formula, space group, system, method, result
CoNiCu3, I4mm, "(110) surface, 7.0 Å film", r2SCAN+rVV10, density of states within about 0.2 eV of the Fermi level 0.625 states/eV per atom; spin polarisation near the Fermi level -57.50 %; largest spin moment on one atom 2.074 μB
Pt2RhTi3, -, "(110)-cut slab, ~8 Å slab cut parallel to {110} of the tetragonal parent structure, with Pd occupying the outermost Pt sites", r²SCAN, density of states within about 0.2 eV of the Fermi level 0.884 states/eV per atom; spin polarisation near the Fermi level 7.46 %; largest spin moment on one atom 1.217 μB
Ni2Se3, No. 167, "(10-11) surface, film 10.0 angstroms in thickness", OFR2, density of states within about 0.2 eV of the Fermi level 0.595 states/eV per atom
Ba3Al2GeSi, -, "(100) film, about 11 Å thick (on the ordered crystal's own axes), with Cd for the outermost Al", vdW-DF2, density of states within about 0.2 eV of the Fermi level 0.580 states/eV per atom